First-principles data

EuGdAl3O7 (space group #4) by r²SCAN -> enthalpy of formation -3.4 eV atom⁻¹
LaCdTl (space group P63/mmc) by r²SCAN -> interband part of Im ε(ω) at a photon energy of 3 eV 12, interband part of Im ε(ω) at a photon energy of 5 eV 6.1
SrAg2Al10 (space group #69) by r²SCAN -> DOS at the Fermi level 0.34 per eV per atom
SrNi6As2 (space group #123) by r²SCAN -> interband part of Im ε(ω) at a photon energy of 3 eV 8.7, interband part of Im ε(ω) at a photon energy of 5 eV 6.1
Mn2RhGe (space group #216) by r²SCAN -> volume-normalised absorption cross-section of a small spherical particle in water over 400–700 nm 13 μm²/μm³, volume-normalised absorption cross-section of a small spherical particle in water over 700–1350 nm 6.8 μm²/μm³
Cs2PbCdO4 (space group I-4) by r²SCAN+SOC -> electronic band gap at the r2SCAN+SOC level 1.47 eV
LaY14Mg (space group #38) by r²SCAN -> atomic volume 33 Å³ per atom
Sr8Mn2PtN8 (space group C2/m) by r²SCAN -> theoretical energy gap including spin-orbit interaction 0.00 eV
SrZn2GaAl (space group Imm2) by r²SCAN -> enthalpy of formation -0.4 eV atom⁻¹
Sr2CoF6 (space group P21/c) by r²SCAN+U -> Weiss temperature -0.047 K
K3NaNp2O9 (space group #164) by r²SCAN shifted to the HSE06 gap+SOC -> theoretical blueshift of the absorption onset from the bandgap 0.20 eV, E_onset (direct absorption, α = 10/μm) 3.78 eV, direct contribution to the absorption coefficient at 589 nm 0.00 per μm, ideal solar cell efficiency for a 0.5 μm thick absorber with direct absorption only 10.7 %
In2SbTe (space group #123) by r²SCAN+rVV10 -> interband part of Im ε(ω) at a photon energy of 0.5 eV 9.2, interband part of Im ε(ω) at a photon energy of 0.75 eV 8.5, interband part of Im ε(ω) at a photon energy of 1 eV 13, interband part of Im ε(ω) at a photon energy of 1.25 eV 10, interband part of Im ε(ω) at a photon energy of 1.5 eV 14, interband part of Im ε(ω) at a photon energy of 2 eV 32
Mg8Cu2In (space group C2/m) by r²SCAN -> unscreened Drude plasma energy 5.88 eV, lowest bare plasma energy over all polarisations 5.44 eV, lowest volume plasmon energy E_p 11.10 eV, localized surface plasmon resonance quality factor −ε_1/ε_2 at 633 nm 1.8, α_s (opaque sample) 16 %, VLT (10 nm film) 23 %
C10H15Cl2N3Zn (space group #2) by r²SCAN+rVV10 -> principal EFG component V_zz at the Zn site 3.43 ×10²¹ V/m², asymmetry parameter η of the Zn EFG tensor 0.37, Zn quadrupolar coupling magnitude 10.1 MHz, highest Zn NQR frequency 2.96 MHz
Nb5GaAs2 (space group I4/mcm) by r²SCAN -> elastic stiffness constant C11 360 GPa, elastic stiffness constant C12 127 GPa, elastic stiffness constant C13 115 GPa, elastic stiffness constant C33 292 GPa, elastic stiffness constant C44 94.8 GPa, elastic stiffness constant C66 115 GPa
Rb3Lu(BO3)2 (space group #164) by r²SCAN -> enthalpy of formation -2.6 eV atom⁻¹
La2Te2S (space group #36) by r²SCAN+rVV10 -> principal EFG component V_zz at the S site -1.80 ×10²¹ V/m², asymmetry parameter η of the S EFG tensor 0.22, S quadrupolar coupling magnitude 3.03 MHz, highest S NQR frequency 1.52 MHz
CeFe4Al8 (space group I4/mmm) by r²SCAN -> real dielectric function ε_1(633 nm) 1.9, imaginary part of the relative permittivity at 633 nm 23
CaZnGa3 (space group I4mm) by r²SCAN -> DOS at the Fermi level 0.18 per eV per atom
Sc3Pt2Au3 (space group #189) by r²SCAN -> Bader partial charge averaged over Sc sites 1.71 e, Bader partial charge averaged over Pt sites -1.44 e, Bader partial charge averaged over Au sites -0.75 e
sarabauite CaSb10O10S6 by r²SCAN -> theoretical lowest direct energy gap with spin–orbit effects 2.00 eV
TlPu(SO4)2 (space group C2/m) by r²SCAN -> S–O nearest-neighbor distance 1.45 Å, Pu–O nearest-neighbor distance 2.38 Å, Tl–O nearest-neighbor distance 2.96 Å
In4SnS4 (space group #205) by r²SCAN+rVV10 shifted to the HSE06 gap -> direct contribution to the absorption coefficient at 589 nm 0.00 per μm, ideal solar cell efficiency for a 0.5 μm thick absorber with direct absorption only 17.8 %
Na2CuMgBr5 (space group #36) by r²SCAN+rVV10 -> E_hull 43 meV/atom, E_coh 3.14 eV atom⁻¹, mass per unit volume 3.95 g cm⁻³
AgTaO3 (space group #167) by r²SCAN shifted to the HSE06 gap -> E_onset (direct absorption, α = 1/μm) 3.52 eV, theoretical blueshift of the absorption onset from the bandgap 0.11 eV, E_onset (direct absorption, α = 10/μm) 4.00 eV, direct contribution to the absorption coefficient at 589 nm 0.00 per μm, ideal solar cell efficiency for a 0.5 μm thick absorber with direct absorption only 1.1 %
ScMgB (space group #166) by r²SCAN -> enthalpy of formation -0.4 eV atom⁻¹
RbLuS2 (space group #166) by r²SCAN+rVV10 -> energy offset between the first and second valence bands 0.00 eV
Cs2Rb3TlCl6 (space group #12) by r²SCAN+rVV10 -> enthalpy of formation -2.1 eV atom⁻¹
Tl2ThCl6 (space group P21/c) by r²SCAN+rVV10 -> Bader volume averaged over Tl sites 31.2 Å^3, Bader volume averaged over Th sites 19.7 Å^3, Bader volume averaged over Cl sites 33.1 Å^3
FrCaP (space group #129) by r²SCAN+rVV10 -> effective mass of electrons in the (001) plane 0.41 m_e, electron effective mass along c 0.94 m_e
BiSbP (space group P-1) by r²SCAN+rVV10 -> Bader partial charge averaged over Bi sites 0.28 e, Bader partial charge averaged over Sb sites 0.13 e, Bader partial charge averaged over P sites -0.41 e
Cs2YMg3F12 (space group #166) by HSE -> highest F on-site moment magnitude within atom-centered spheres 0.16 μB